First-principles data

formula & system & functional & Cs Bader charge [e] & nearest-neighbor Cs–Se distance [Å] \\
\hline
one Cs atom on substrate-free monolayer 1H-WSe$_2$ with an isolated O_Se point defect in the top Se sublayer & adsorbed state for incidence from below & r2SCAN+rVV10 & 0.90 & 3.49 \\